First-principles data

Compound, Symmetry, Case, Functional, Remark, Highest optical phonon frequency at Γ [cm^-1]
SnSiO4, Cmmm, "biaxial ε∥ = -3%, (100) plane", rigid-ion Morse (force field), without LO-TO splitting, 998
SnSiC2, R3m, -, PET-OMAD-S (machine-learned potential), without LO-TO splitting, 790